DFT results

When K2Hg3Ge2S8 (C2) (+3% uniaxial strain along [100]) is calculated with DFT-PBEsol, the energy relative to the unstrained structure is 1.341 meV/atom and the uniaxial stress (tension positive) is 0.609 GPa.

We ran PET-OMat-S (machine-learned potential) on rhombohedral Be<sub>3</sub>MgS<sub>3</sub>Se (R3m) and found that its elastic stiffness coefficient c<sub>44</sub> is 26.50 GPa, its Poisson's ratio (Voigt–Reuss–Hill average) is 0.272, its polycrystalline longitudinal sound velocity is 6.760 km/s, its transverse acoustic velocity v<sub>T</sub> in polycrystalline form is 3.784 km/s and its Debye temperature (elastic) is 486.4 K.

We ran PET-MAD-S 1.6 (machine-learned potential) on rhombohedral Sr<sub>3</sub>MgPtO<sub>6</sub> (R-3c) (-1.6% [1-100] uniaxial strain) and found that its energy relative to the unstrained structure is 1.837 meV/atom and its uniaxial stress (tension positive) is -2.703 GPa.

We ran DFT (LDA) on trigonal VSnS<sub>2</sub>Se<sub>2</sub> (P3m1) (-1% (0001) biaxial strain) and found that its N(E) within ~0.2 eV of E<sub>F</sub> is 0.353 states/eV per atom, its spin polarization near the Fermi level is 70.80 % and its highest spin magnetic moment among all atomic sites is 1.358 Bohr magnetons.

When monoclinic NbW<sub>2</sub>Mo<sub>3</sub> (C2/m) (biaxially strained by +1.6% in the (001) plane, cell otherwise fixed) is calculated with DFT-PBEsol, the calculated electronic band gap is 0.00 eV.

When monoclinic HfGe<sub>2</sub>SiO<sub>8</sub> (C2/m) is calculated with SevenNet-0+D3(BJ) (machine-learned potential), the modulus of rigidity (Hill average) is 121.6 GPa and the E<sub>VRH</sub> is 308.0 GPa.

We ran MACE-MPA-0 (machine-learned potential) on H2TaNbO6 (C2/c) and found that its mean atomic volume is 13.2 Å³/atom.

When an atomically thin sheet of ordered W<sub>0.5</sub>Mo<sub>0.5</sub>Te<sub>2</sub> is calculated with DFT-PBEsol, the vacuum work function is 4.45 eV.